* atomic H adsorbed on fluorinated monoclinic ZrO2(001), with 7.5 bridging F per nm², 0.93 adsorbates per nm²: r2SCAN+rVV10 E_def(surface) 1.38 eV, interaction energy of the deformed adsorbate and surface -2.52 eV, nonlocal dispersion contribution to the adsorption energy -0.06 eV, zero-point energy change upon adsorption (ΔZPE) 0.30 eV, highest adsorbate harmonic frequency 3699 cm⁻¹
* O2 adsorbed on hydroxylated anatase TiO2(001), with 4.7 terminal OH per nm², coverage 0.78 per nm², intact: r2SCAN+rVV10 (remark: the real surface's reconstruction is left out) E_def(surface) 0.00 eV, E_def(adsorbate) 0.00 eV, interaction energy of the deformed adsorbate and surface -0.17 eV, nonlocal dispersion contribution to the adsorption energy -0.10 eV, zero-point energy change upon adsorption (ΔZPE) 0.02 eV, highest adsorbate harmonic frequency 1622 cm⁻¹
* B(OiPr)3 adsorbed on hydroxylated α-Al2O3(0001), with 15.3 bridging OH per nm², molecular adsorbate, areal density 0.73 nm⁻²: r2SCAN+rVV10 E_def(surface) 0.04 eV, E_def(adsorbate) 0.16 eV, interaction energy of the deformed adsorbate and surface -1.15 eV, nonlocal dispersion contribution to the adsorption energy -0.67 eV
* Si(100)-(2×1) with one OH and one H on each dimer (OH all on the same side of the row) and adsorbed RuO4, molecular adsorbate, areal density 0.85 nm⁻²: r2SCAN+rVV10 (remark: the gap nearly closes, so it's sensitive to the cell and method; at best metastable, as a reacted form is lower in r2SCAN+rVV10; a bond of the surface opens) E_def(surface) 2.17 eV, E_def(adsorbate) 3.16 eV, interaction energy of the deformed adsorbate and surface -8.15 eV, nonlocal dispersion contribution to the adsorption energy -0.25 eV, zero-point energy change upon adsorption (ΔZPE) 0.03 eV, highest adsorbate harmonic frequency 979 cm⁻¹
* SiMe4 adsorbed on bare W(110), molecular adsorbate, areal density 0.88 nm⁻²: r2SCAN+rVV10 E_def(surface) 0.05 eV, E_def(adsorbate) 0.07 eV, interaction energy of the deformed adsorbate and surface -0.67 eV, nonlocal dispersion contribution to the adsorption energy -0.45 eV
* Pt(MeCp)Me3 adsorbed on bare monoclinic HfO2(-111), molecular adsorbate, areal density 0.76 nm⁻²: r2SCAN+rVV10 E_def(surface) 0.14 eV, E_def(adsorbate) 0.08 eV, interaction energy of the deformed adsorbate and surface -1.34 eV, nonlocal dispersion contribution to the adsorption energy -0.61 eV
* TiCl4 on a fluorinated β-Ga2O3(010) slab with 2.9 terminal and 8.7 bridging F per square nanometre, molecular adsorbate, areal density 0.73 nm⁻²: r2SCAN+rVV10 (remark: the surface is metastable, as it has a lower form) E_def(surface) 0.61 eV, E_def(adsorbate) 0.70 eV, interaction energy of the deformed adsorbate and surface -2.81 eV, nonlocal dispersion contribution to the adsorption energy -0.45 eV, zero-point energy change upon adsorption (ΔZPE) 0.03 eV, highest adsorbate harmonic frequency 500 cm⁻¹
* GeH4 adsorbed on amorphous Si3N4 with 4.3 NH2 and 4.3 NH per nm², coverage 0.86 per nm², intact: r2SCAN+rVV10 (remark: one small patch, and a learned potential made the glass; the surface is metastable, as it has a lower form) E_def(surface) 0.01 eV, E_def(adsorbate) 0.01 eV, interaction energy of the deformed adsorbate and surface -0.35 eV, nonlocal dispersion contribution to the adsorption energy -0.20 eV, zero-point energy change upon adsorption (ΔZPE) 0.04 eV, highest adsorbate harmonic frequency 2189 cm⁻¹
* Sn(NMe2)4 adsorbed on bare Co(0001), molecular adsorbate, areal density 0.68 nm⁻²: r2SCAN+rVV10 (remark: at best metastable, as a reacted form is lower in r2SCAN+rVV10) E_def(surface) 0.58 eV, E_def(adsorbate) 1.58 eV, interaction energy of the deformed adsorbate and surface -4.63 eV, nonlocal dispersion contribution to the adsorption energy -1.29 eV
* AlCl3 on the α-cristobalite SiO2(101) facet with 4.9 F atoms per nm², molecular adsorbate, areal density 0.61 nm⁻²: r2SCAN+rVV10 E_def(surface) 0.14 eV, E_def(adsorbate) 0.16 eV, interaction energy of the deformed adsorbate and surface -1.03 eV, nonlocal dispersion contribution to the adsorption energy -0.27 eV, zero-point energy change upon adsorption (ΔZPE) 0.02 eV, highest adsorbate harmonic frequency 605 cm⁻¹
* PH3 adsorbed on bare C54-TiSi2(001), coverage 0.64 per nm², intact: r2SCAN+rVV10 (remark: the thin slab distorts; the surface is metastable, as it has a lower form; at best metastable, as a reacted form is lower in r2SCAN+rVV10) E_def(surface) 0.01 eV, E_def(adsorbate) 0.03 eV, interaction energy of the deformed adsorbate and surface -1.17 eV, nonlocal dispersion contribution to the adsorption energy -0.18 eV, zero-point energy change upon adsorption (ΔZPE) 0.07 eV, highest adsorbate harmonic frequency 2417 cm⁻¹
* Mo(C6H6)2 on clean TiN(100), molecular adsorbate, areal density 0.86 nm⁻²: r2SCAN+rVV10 E_def(surface) 0.04 eV, E_def(adsorbate) 0.01 eV, interaction energy of the deformed adsorbate and surface -0.95 eV, nonlocal dispersion contribution to the adsorption energy -0.60 eV
* Ti(OiPr)4 adsorbed on bare cubic TaN(100), distorted, molecular adsorbate, areal density 0.65 nm⁻²: r2SCAN+rVV10 (remark: the thin slab distorts; the surface is metastable, as it has a lower form) E_def(surface) 1.26 eV, E_def(adsorbate) 4.43 eV, interaction energy of the deformed adsorbate and surface -11.02 eV, nonlocal dispersion contribution to the adsorption energy -1.55 eV
* TiCl4 on θ = 0.25 ML O (hcp hollows, 2×2) on Ru(0001), molecular adsorbate, areal density 0.99 nm⁻²: r2SCAN+rVV10 (remark: partly dissociated, with a bond stretched by over 18%; at best metastable, as a reacted form is lower in r2SCAN+rVV10; a bond of the surface opens) E_def(surface) 2.74 eV, E_def(adsorbate) 3.54 eV, interaction energy of the deformed adsorbate and surface -9.15 eV, nonlocal dispersion contribution to the adsorption energy -0.78 eV, zero-point energy change upon adsorption (ΔZPE) 0.02 eV, highest adsorbate harmonic frequency 785 cm⁻¹
* BF3 on an otherwise clean Mo(110) surface, molecular adsorbate, areal density 0.89 nm⁻²: r2SCAN+rVV10 E_def(surface) 0.08 eV, E_def(adsorbate) 1.69 eV, interaction energy of the deformed adsorbate and surface -2.66 eV, nonlocal dispersion contribution to the adsorption energy -0.27 eV, zero-point energy change upon adsorption (ΔZPE) -0.02 eV, highest adsorbate harmonic frequency 1050 cm⁻¹
* Hf(NEt2)4 adsorbed on Si0.5Ge0.5(100)-(2×1), with one H on each dimer atom, molecular adsorbate, areal density 0.41 nm⁻²: r2SCAN+rVV10 (remark: one random arrangement of the alloy) E_def(surface) 0.01 eV, E_def(adsorbate) 0.05 eV, interaction energy of the deformed adsorbate and surface -0.85 eV, nonlocal dispersion contribution to the adsorption energy -0.67 eV
* acetic acid adsorbed on a free sheet of graphene, coverage 0.77 per nm², intact: r2SCAN+rVV10 E_def(surface) 0.00 eV, E_def(adsorbate) 0.00 eV, interaction energy of the deformed adsorbate and surface -0.33 eV, nonlocal dispersion contribution to the adsorption energy -0.20 eV
* atomic O adsorbed on hydroxylated rutile SnO2(110), with 4.7 terminal OH and 4.7 bridging OH per nm², coverage 0.78 per nm²: r2SCAN+rVV10 (remark: at best metastable, as a reacted form is lower in r2SCAN+rVV10; a bond of the surface opens) E_def(surface) 2.24 eV, interaction energy of the deformed adsorbate and surface -3.65 eV, nonlocal dispersion contribution to the adsorption energy -0.10 eV, zero-point energy change upon adsorption (ΔZPE) 0.08 eV, highest adsorbate harmonic frequency 959 cm⁻¹
* NF2 on an otherwise clean Cu(111) surface, molecular adsorbate, areal density 1.14 nm⁻²: r2SCAN+rVV10 E_def(surface) 0.11 eV, E_def(adsorbate) 0.24 eV, interaction energy of the deformed adsorbate and surface -1.49 eV, nonlocal dispersion contribution to the adsorption energy -0.21 eV, zero-point energy change upon adsorption (ΔZPE) 0.03 eV, highest adsorbate harmonic frequency 833 cm⁻¹